Compound	Symmetry	Case	Method	Calculated E_gap [eV]
orthorhombic CdZn₂STe₂(010) surface	Imm2, no. 44	12.8 Å thick film	DFT-HSE06	1.88
monoclinic Y₂Al₃Si₂(001) surface	C2/m, no. 12	6.4 Å thick film	DFT-HSE06	0.00
MgCu4P2	-	(001) film, about 9 Å thick (on the ordered crystal's own axes), with Ca for the outermost Mg	DFT-r2SCAN	0.00
Sr4Sb2N	I4/mmm	-	DFT-PBEsol	0.00